Computed values

| Formula | Symmetry | Case | measured | Method | Remark | CBM effective mass [mₑ] |
|---|---|---|---|---|---|---|
| MgGeO$_{2}$ | I4mm | - | - | LDA | - | 0.64 |
| SrAgAuSiTe$_{3}$Se | P1 | - | - | r2SCAN | - | 0.42 |
| AlGa$_{3}$N$_{4}$ | Amm2 | - | - | HSE06 | - | 0.24 |
| PdPbS$_{2}$Te | C2/m | - | - | r²SCAN+rVV10 | - | 0.62 |
| InAl$_{4}$P$_{4}$Sb | R3m | biaxial ε$_{∥}$ = +1%, (0001) plane | - | SCAN | - | 0.36 |
| Mg$_{2}$SnSiN$_{4}$ | I$\bar{4}$ | - | - | PBEsol | - | 0.26 |
| MgCdZnSe2S | P1 | P1 order with 56% unlike pairs | - | PBEsol | - | 0.13 |
| Ga$_{5}$AlAs$_{2}$Sb$_{4}$ | C2 | - | - | PBEsol | doubtful: the gap is so narrow that the bands may be inverted | 0.02 |
| NaLaCo$_{4}$O$_{8}$ | F$\bar{4}$3m | - | - | r2SCAN | - | 1.17 |
| Al4SeS3 | Cm | - | - | rev-vdW-DF2 | doubtful | 0.45 |
| C$_{27}$H$_{22}$N$_{2}$O | P$\bar{1}$ | at 2 GPa | - | HSE06+D3(BJ) | - | 1.87 |
| SO$_{2}$Cl$_{2}$ | Fdd2 | at 4 GPa | - | rev-vdW-DF2 | doubtful: it relaxed to a cell whose proportions differ from the given one's by over 8% | 1.03 |
| SrLu$_{2}$HfO$_{6}$ | R$\bar{3}$ | - | - | TASK | - | 1.19 |
| CH$_{4}$N$_{2}$Se | P2$_{1}$2$_{1}$2 | - | - | rVV10 | - | 1.22 |
| C$_{4}$H$_{12}$I$_{4}$N$_{2}$ | P$\bar{1}$ | at 3 GPa | - | HSE06+D3 | doubtful | 1.17 |
| PbCdSnSe3 | P3m1 | - | - | HSE06 | - | 0.22 |
| Mg$_{2}$PN$_{3}$ | Cmce | - | - | r2SCAN | - | 0.43 |
| In3Al4AsP6 | R3m | - | - | GAM | - | 0.42 |
| C$_{22}$H$_{12}$N$_{2}$O$_{2}$S | P$\bar{1}$ | at 2 GPa | - | rVV10 | doubtful | 4.10 |
| Ca$_{2}$MnS$_{3}$ | P$\bar{3}$m1 | same cell size and shape as Ca$_{2}$MgS$_{3}$ | - | LDA+U | - | 0.41 |
| Si | C2/m | ε$_{biax}$ = +3.6% in the (010) plane, all other strains zero | unstrained Si (phase not stated): electron mass 0.19 m_e (light electrons (smaller of two masses)) | GFN1-xTB (tight binding) | doubtful | 0.39 |
| AlGa$_{3}$S$_{4}$Cl$_{4}$ | Cm | - | - | LDA | - | 0.36 |
| Ga$_{3}$Al$_{3}$Sb$_{2}$PAs$_{3}$ | Cm | uniaxial strain ε = +3% along [100] | - | r2SCAN | - | 0.24 |
| K$_{5}$AgO$_{2}$Te | P4/mmm | - | - | HISS | - | 1.09 |
| BaAl$_{2}$TiO$_{6}$ | R$\bar{3}$ | - | - | LDA+U | - | 2.52 |
| Mg$_{2}$GeSiN$_{4}$ | I$\bar{4}$2m | - | - | LDA | - | 0.30 |
| chalcopyrite AgGaS$_{2}$ | - | - | - | vdW-DF-C09 | - | 0.14 |
| CdI2-type SnSe$_{2}$ | - | ε$_{biax}$ = +1.5% in the (10$\bar{1}$0) plane, all other strains zero | unstrained SnSe2 (trigonal, P-3m1): electron mass 2.9 m_e (density-of-states) | HSE06+D3 | - | 0.38 |
| CO$_{2}$ | P4$_{2}$/mnm | at 2 GPa | - | rVV10 | - | 0.76 |
| C$_{2}$H$_{6}$IAs | Pbca | - | - | r²SCAN+D3(BJ) | - | 1.22 |
| TiZr$_{2}$S$_{5}$Se | Cm | - | - | r²SCAN+rVV10 | doubtful | 0.67 |
| Al$_{2}$PAs | Pmn2$_{1}$ | uniaxial strain ε = -1.2% along [010] | - | mBJ | - | 0.36 |